Simulation summary

## C11H7ClFN3O (P-1)
r2SCAN + spin-orbit coupling results
spin-splitting energy ΔE (VB): 0.00 meV
spin-splitting coefficient αVB: 0.00 eV Å
spin splitting of the conduction band: 0.00 meV
conduction band spin splitting parameter αc: 0.00 eV Å

## Na3Tl3MnI8 (R-3m)
r2SCAN+U+rVV10 results
magnitude of the Mn spin magnetic moment with spin-orbit coupling: 4.67 μ_B

## Y2Pt4Ga3Si (P-4m2)
r2SCAN results
shortest Pt–Ga bond length: 2.45 Å
shortest Pt–Si bond length: 2.47 Å
shortest Y–Pt bond length: 3.16 Å

## C9H6EuN3O7 (P-1)
HSE06 results
computed band gap: 1.94 eV